Calculated properties

At the Meep, on r²SCAN with the gap of G0W0 from r²SCAN level, ZrPtGe (No. 216) (gap: G0W0, wavelength: 365, period: 100, width: 30, height: 150) shows a wire grid polarizer contrast ratio at 365 nm of 45.7 dB and a wire-grid transmission for the passed polarisation at 365 nm of 61 %.
According to Meep, on r²SCAN, Hf4CN2 (No. 12) has a wire grid polarizer contrast ratio at 365 nm of 22.6 dB and a wire-grid transmission for the passed polarisation at 365 nm of 66 %.